| Crystal | System | Theory | Remark | Result |
|---|---|---|---|---|
| bare alpha-Al2O3 (0001) | surface Al atom (bonded to 3 O, and to Cl of the adsorbate; 0.5 Å above the adsorbate-free surface's top heavy atom; one of 2 alike) beside reacted SiCl2 (split into Si (on O) and 2 × Cl (on Al)), coverage 0.73 × 10¹⁴ cm⁻² | r2SCAN on r2SCAN+rVV10 geometries | other products may be lower | ground-state QTAIM charge of Al 2.46 e; Bader charge on Al in the core-hole state, including the charge of the hole 2.88 e |
| w-aluminium nitride | S–S complex (SN–SN), in the q = 0 charge state | DFT-r2SCAN | - | Bader atomic charge at a single Al site (distance to defect centre: 3.3 Å) 2.32 e; Bader atomic charge at a single N site (distance to defect centre: 3.5 Å) -2.39 e; average Bader charge of 2 Al atoms 3.6 Å from the defect center 2.38 e; Bader atomic charge at a single Al site (distance to defect centre: 3.9 Å) 2.36 e; average Bader charge of 2 N atoms 4.1 Å from the defect center -2.39 e; Bader atomic charge at a single N site (distance to defect centre: 4.3 Å) -2.41 e |